{"formula": "tetragonal La8AgAuAl2", "sg": "I4/mmm", "xc": "revTPSS", "DOS near E_F (about ±0.4 eV) [states/eV per atom]": 1.034}
{"formula": "PdNi2Ga", "sg": "P4/mmm", "xc": "PBEsol+SOC", "DOS near E_F (about ±0.4 eV) [states/eV per atom]": 0.988, "max. atomic spin moment m_s [μB]": 0.359, "highest atom-resolved orbital moment m_L in absolute value [μB]": 0.027}
{"formula": "IrInO4", "sg": "I41md", "xc": "DFT-PBEsol", "DOS near E_F (about ±0.4 eV) [states/eV per atom]": 0.545, "modulus of rigidity (Hill average) [GPa]": 58.38, "isotropic Young's modulus in the Voigt–Reuss–Hill (VRH) scheme [GPa]": 160.2, "elastic stiffness coefficient c11 [GPa]": 390.5, "elastic stiffness coefficient c12 [GPa]": 44.26, "elastic stiffness coefficient c13 [GPa]": 160.7}
{"formula": "tetragonal Ti4AlAg3", "sg": "I4/mmm", "xc": "DFT-HSE06", "DOS near E_F (about ±0.4 eV) [states/eV per atom]": 0.874, "highest zone-center phonon frequency of the computed cell [cm^-1]": 290.6, "ΔE_mix vs. P4/mmm TiAl and P4/mmm TiAg [meV per atom]": 3.160}
{"formula": "monoclinic AgS", "sg": "C2/m", "xc": "DFT-HSE06", "remark": "doubtful: it relaxed to a cell whose proportions differ from the given one's by over 8%", "DOS near E_F (about ±0.4 eV) [states/eV per atom]": 0.114, "highest zone-center phonon frequency of the computed cell [cm^-1]": 341.4}
{"formula": "tetragonal Sr2Au2BiSb", "sg": "P-4m2", "xc": "DFT-PBEsol", "DOS near E_F (about ±0.4 eV) [states/eV per atom]": 0.129, "highest zone-center phonon frequency of the computed cell [cm^-1]": 149.5, "ΔE_mix vs. F-43m SrAuBi and F-43m SrAuSb [meV per atom]": 1.711}
{"formula": "rock-salt zirconium(IV) carbide", "xc": "DFT-r2SCAN", "DOS near E_F (about ±0.4 eV) [states/eV per atom]": 0.136}
{"formula": "TaV", "sg": "P4/nmm", "case": "4 + 4 superlattice", "xc": "LDA+SOC", "DOS near E_F (about ±0.4 eV) [states/eV per atom]": 1.423}
{"formula": "Hf2ZrIr6Pt3", "sg": "C2/m", "case": "+1.5% biaxial strain in the (001) plane, other dimensions held", "xc": "DFT-HSE06", "DOS near E_F (about ±0.4 eV) [states/eV per atom]": 0.342, "E(ε) − E(0) [meV per atom]": 14.91, "average in-plane stress (tensile positive) [GPa]": 9.874}
{"formula": "trigonal Hf4S5Te3", "sg": "P3m1", "xc": "DFT (LDA)", "DOS near E_F (about ±0.4 eV) [states/eV per atom]": 0.277}
{"formula": "monoclinic InGaAl2N3As", "sg": "Pm", "xc": "OFR2", "DOS near E_F (about ±0.4 eV) [states/eV per atom]": 0.115, "ΔE_mix vs. Pm Ga2Al2N3As and Pm In2Al2N3As [meV per atom]": 50.89}
{"formula": "monoclinic MgPd2Au", "sg": "C2/m", "xc": "DFT-PBEsol", "DOS near E_F (about ±0.4 eV) [states/eV per atom]": 0.596, "highest zone-center phonon frequency of the computed cell [cm^-1]": 255.3}
{"formula": "monoclinic Mn2ReFeB4", "sg": "Pm", "xc": "DFT-PBEsol", "DOS near E_F (about ±0.4 eV) [states/eV per atom]": 0.604, "spin polarisation of the electronic states near the Fermi level [%]": -12.31, "modulus of rigidity (Hill average) [GPa]": 164.7, "isotropic Young's modulus in the Voigt–Reuss–Hill (VRH) scheme [GPa]": 417.7, "highest zone-center phonon frequency of the computed cell [cm^-1]": 767.4, "max. atomic spin moment m_s [μB]": 1.863}
{"formula": "trigonal Ti3PtS3Se5", "sg": "P3m1", "xc": "DFT (LDA)", "DOS near E_F (about ±0.4 eV) [states/eV per atom]": 0.320}
{"formula": "Li2AgCu2", "sg": "I4/mmm", "xc": "BEEF-vdW", "DOS near E_F (about ±0.4 eV) [states/eV per atom]": 0.288}
{"formula": "tetragonal WCo3Al2", "sg": "P4/mmm", "xc": "DFT-HSE06", "DOS near E_F (about ±0.4 eV) [states/eV per atom]": 0.194}
{"formula": "hexagonal Ta2NiAl3", "sg": "P63/mmc", "xc": "DFT-HSE06", "DOS near E_F (about ±0.4 eV) [states/eV per atom]": 0.302, "modulus of rigidity (Hill average) [GPa]": 130.1, "isotropic Young's modulus in the Voigt–Reuss–Hill (VRH) scheme [GPa]": 314.9, "elastic stiffness coefficient c11 [GPa]": 347.8, "elastic stiffness coefficient c12 [GPa]": 80.88, "elastic stiffness coefficient c13 [GPa]": 100.3}
{"formula": "monoclinic Ba2Sr3Pd", "sg": "C2/m", "xc": "DFT-HSE06", "DOS near E_F (about ±0.4 eV) [states/eV per atom]": 0.837}
{"formula": "orthorhombic La2Rh", "sg": "Pnnm", "xc": "BLYP", "DOS near E_F (about ±0.4 eV) [states/eV per atom]": 1.116}
{"formula": "orthorhombic W3Zn2CdMg6", "sg": "Fmmm", "xc": "HSE12", "DOS near E_F (about ±0.4 eV) [states/eV per atom]": 0.545}
{"formula": "monoclinic La3PSeS", "sg": "C2", "xc": "BEEF-vdW", "DOS near E_F (about ±0.4 eV) [states/eV per atom]": 0.555}
{"formula": "orthorhombic Ti5NbC2N4", "sg": "Amm2", "xc": "DFT-PBEsol", "DOS near E_F (about ±0.4 eV) [states/eV per atom]": 0.422, "modulus of rigidity (Hill average) [GPa]": 90.26, "isotropic Young's modulus in the Voigt–Reuss–Hill (VRH) scheme [GPa]": 239.6, "Poisson's ratio from the Hill-averaged bulk and shear moduli": 0.328, "polycrystalline longitudinal sound velocity [km s⁻¹]": 8.045, "S-wave velocity of the polycrystalline material [km s⁻¹]": 4.074}
{"formula": "Ti2Ta2SeS", "sg": "Imma", "xc": "HSE06+D3(BJ)", "DOS near E_F (about ±0.4 eV) [states/eV per atom]": 0.369, "modulus of rigidity (Hill average) [GPa]": 86.29, "isotropic Young's modulus in the Voigt–Reuss–Hill (VRH) scheme [GPa]": 208.8, "highest zone-center phonon frequency of the computed cell [cm^-1]": 367.2, "ΔE_mix vs. P4/nmm TiTaSe and P4/nmm TiTaS [meV per atom]": 11.28, "Poisson's ratio from the Hill-averaged bulk and shear moduli": 0.210}
{"formula": "monoclinic HfMoSn2S8", "sg": "C2/m", "case": "-0.75% biaxial strain in the (010) plane", "xc": "DFT-r2SCAN", "DOS near E_F (about ±0.4 eV) [states/eV per atom]": 0.434, "E(ε) − E(0) [meV per atom]": 0.788, "average in-plane stress (tensile positive) [GPa]": -0.695}